Computed values

Calculations on a defect pair of a Hf-for-Al substitution and a N-for-O substitution in α-Al2O3 (R-3c) (lowest-energy configuration for each charge state) with r2SCAN meta-GGA (remark: not checked against measurements) yield a lowest eigenvalue of the elastic dipole tensor in charge state 0 (positive for lattice expansion) of 16.8 eV, a median of the three elastic dipole tensor eigenvalues for the defect with charge 0 (positive when the crystal tends to expand) of 20.2 eV and an elastic dipole tensor, max. principal value (q = 0, > 0 for expansion) of 21.9 eV.